DFT results

HSE06 run on Cd2OTe (1 1 0) (space group I-42d), 6.1 Å film finished: computed Eg^dir = 1.811 eV
HSE12s run on InGa5TeSe5 (space group Cm), ultrathin sheet, 1 layer finished: computed Eg^dir = 2.624 eV